Calculated properties

* Li6NICl2 [C2/m]: HSE06 computed band gap 3.65 eV
* Rb2F13 [P-1]: r2SCAN shifted to the HSE06 gap refractive index at long wavelengths 1.58, electronic permittivity 2.49, refractive index at 589 nm 1.63, birefringence at long wavelengths 0.432, birefringence at 589 nm 0.499, Abbe number 16
* PdSe6Br2 [P-1]: r2SCAN+rVV10 distance to the next valence band 0.35 eV
* BaAgAl2 [R-3m]: r²SCAN interband ε2 (0.5 eV) 26, interband ε2 (0.75 eV) 17, interband ε2 (1 eV) 16, interband ε2 (1.25 eV) 14, interband ε2 (1.5 eV) 13, interband ε2 (2 eV) 9.8